DFT results

PBE run on In2NAs [Pmn21], (100) surface, 5.8 Å film finished: electron affinity = 4.52 eV